DFT results

When bis(cyclopentadienyl)dihydridomolybdenum adsorbed on a full inhibitor layer of (dimethylamino)trimethylsilane (bound by SiMe3(NMe2) + H* → SiC3H9* + C2H7N; 2.8 per nm²) on amorphous SiO2 with 4.1 OH per nm² (1.45 nm² cell) is calculated with transition-state theory on rev-vdW-DF2//r2SCAN+rVV10 (remark: not checked against measurements; one patch of a glass that a learned potential made; the slab has a lower form; with estimated vibrations), the common logarithm of k_des in s⁻¹ for the molecularly adsorbed species leaving intact at 150 °C is 12.2.